Calculated properties

Calculations on BN adsorbed on the Rh(111) surface with rev-vdW-DF2 yield a smallest bond length between B of the adsorbate and Rh of the surface of 2.03 angstrom, a smallest bond length between N of the adsorbate and Rh of the surface of 2.07 angstrom and a B–N bond length in the adsorbate of 1.41 angstrom.